When tetragonal Cr₅Al (P4/mmm, tetragonal) is calculated with r²SCAN (remark: doubtful), the density of states N(E) averaged over approximately E_F ± 0.2 eV is 0.129 states/eV per atom, the electron spin polarization in an energy window around E_F is -56.82 % and the maximum atom-resolved spin moment is 2.672 μB.
We ran BLYP on rhombohedral Nb₂AuC (R3m, rhombohedral) and found that its density of states N(E) averaged over approximately E_F ± 0.2 eV is 0.698 states/eV per atom and its mean carrier speed at the Fermi energy is 3.713 10⁵ m/s.
When rhombohedral LiSnS₂ (R3̄m, rhombohedral) is calculated with r²SCAN, the density of states N(E) averaged over approximately E_F ± 0.2 eV is 0.354 states/eV per atom and the mean carrier speed at the Fermi energy is 4.916 10⁵ m/s.
When the (101̄0) hexagonal Ca₃NiAl₃Si₂ surface (P6̄2m, hexagonal) (5.9 Å film) is calculated with r2SCAN+rVV10, the density of states N(E) averaged over approximately E_F ± 0.2 eV is 1.014 states/eV per atom.
We ran rev-vdW-DF2 on the (110) cubic ZrRuRhGa surface (F4̄3m, cubic) (4.4 Å film) and found that its density of states N(E) averaged over approximately E_F ± 0.2 eV is 0.692 states/eV per atom.
When the (010) orthorhombic Y₇Pd₂S₂ surface (Imm2, orthorhombic) (22.3 Å film) is calculated with PBEsol, the density of states N(E) averaged over approximately E_F ± 0.2 eV is 1.034 states/eV per atom.
When the (001) surface of NbVMo3 (Cmcm) (4.4 Å film) is calculated with r2SCAN+D3(BJ)-ATM, the density of states N(E) averaged over approximately E_F ± 0.2 eV is 1.068 states/eV per atom.
We ran LDA on the (112̄0) hexagonal CaNi₂Ga surface (P6₃/mmc, hexagonal) (10.2 Å film) (remark: doubtful) and found that its density of states N(E) averaged over approximately E_F ± 0.2 eV is 0.780 states/eV per atom.
When trigonal Rh₂Pt (P3̄m1, trigonal) is calculated with WC, the density of states N(E) averaged over approximately E_F ± 0.2 eV is 1.591 states/eV per atom and the mean carrier speed at the Fermi energy is 4.124 10⁵ m/s.
When the (112̄0) hexagonal NbAuAl surface (P6̄m2, hexagonal) (13.1 Å film) is calculated with r²SCAN, the density of states N(E) averaged over approximately E_F ± 0.2 eV is 0.548 states/eV per atom.
When the (110) tetragonal W₅RuIr₄ surface (P4/mmm, tetragonal) (7.8 Å film) is calculated with r2SCAN+D3(BJ)-ATM+SOC, the density of states N(E) averaged over approximately E_F ± 0.2 eV is 0.927 states/eV per atom.
We ran r²SCAN on monoclinic SrRhBi (P2₁/m, monoclinic) and found that its density of states N(E) averaged over approximately E_F ± 0.2 eV is 0.440 states/eV per atom.